{"compound": "amorphous InGaZnO4", "system": "O atom (bonded to 1 In, 2 Ga and 1 Zn; to 2 Ga and 1 Zn without the defect; 3.46 Å from the defect) at interstitial H (charge -1; as a hydroxyl; nearest metals Ga at 2.4 Å, Ga at 2.6 Å, Zn at 2.9 Å, In at 2.9 Å and Zn at 3.0 Å)", "method": "LAK on r2SCAN geometries", "remark": "such values missed their lab check; a learned potential made the glass; it may ionize in a larger cell; metals trap two of the electrons, and in HSE06 such forms are almost never as stable as charge +1; includes a lasting rearrangement of the glass", "¹⁷O quadrupole coupling constant (C_Q) [MHz]": 3.60}